We ran HSE06 on the (11-20) surface of LaLuO3 (lanthanum lutetium oxide) in P63/mmc (d_slab = 3.8 Å) and found that its VBM depth below vacuum is 5.82 eV.